Computed values

Task: estimate the r²SCAN result for a neutral Ca vacancy (next to 2 Ca and 6 In) in Ca4In3 (R-3) (28-atom cell, In-rich).
Answer: formation energy -0.3 eV

Task: estimate the rev-vdW-DF2 result for a two-dimensional structure of GaSeF (Pnnm) (1-layer).
Answer: ionization potential 7.7 eV

Q: What does HSE give for Cu3VSTe3 (R3m)?
A: The calculated band gap is 1.1 eV.

Q: What does HSE12 give for ruthenium-site iron in NaCl-type ruthenium monohydride (1-in-16 replacement)?
A: The density of states within about 0.4 eV of the Fermi level is 0.361 states/eV per atom, the spin polarisation near the Fermi level is -13.78 %, the net spin moment of the cell is 1.659 μB and the largest spin moment on one atom is 3.546 μB.

Q: What does r²SCAN give for BaSr3IrS6 (R-3c)?
A: The volume is 25 Å³/atom.

Task: estimate the HSE result for platinum-site zinc (site 1 of 2) in La3IrPt2 (C2/m) (1-in-12 replacement).
Answer: density of states within about 0.4 eV of the Fermi level 0.502 states/eV per atom

Task: estimate the PET-MAD-S 1.6 (machine-learned potential) result for Cs6Sn2BiSb5 (P1).
Answer: formation energy -0.5 eV/atom

Q: What does r²SCAN+D3(BJ) give for Sb2Te2Se (Cm)?
A: The density is 6.189 g/cm³, the mean distance to the nearest neighbour is 2.931 Å, the lattice constant a is 20.57 Å, the lattice constant b is 4.196 Å, the lattice constant c is 7.235 Å and the β of the conventional cell is 96.70 °.